Calculated properties

Crystal & Space group & Case & Method & Remark & Result \\
\hline
Nb7Au & P4/mmm, no. 123 & - & r²SCAN & - & lattice parameter along the a axis 6.520 Å; c-axis length 3.370 Å; density ρ 9.823 g/cm³; ⟨dNN⟩ 2.834 Å \\
NaGdSe2 & R-3m & -1.6% biaxial strain in the (0001) plane & PBEsol & without LO-TO splitting & highest phonon wavenumber at q = 0 (without LO–TO splitting) 187 1/cm \\
Sc2Ru3Al & Cmmm, no. 65 & - & PBEsol & - & V/N 15.0 A^3/atom \\
LiPr2S3H & Immm, no. 71 & - & MACE-MPA-0 (machine-learned potential) & - & V/N 19.1 A^3/atom \\